monoclinic Rh$_{3}$Ni$_{2}$ [C2/m, #12] by DFT-PBEsol -> elastic Debye temperature 482.8 K